Calculated properties

When TS1 for Ga–O cleavage by H3PO4 in the Ga2O3 cluster model Ga(OH)F(H2O)-OGa(OH)2(H2O) in aqueous solution (3 further explicit waters, etchant at 1 mol/L, a path on which the metal first binds the new group; at this point: Ga-O forms) is calculated with B3LYP-D4/C-PCM, the Ga-O distance (bond to the leaving group) is 1.898 Å, the magnitude of the imaginary frequency is 55 cm-1, the Ga-O distance (forming bond) is 2.725 Å and the angle between the forming bond and the bond to the leaving group is 68 degrees.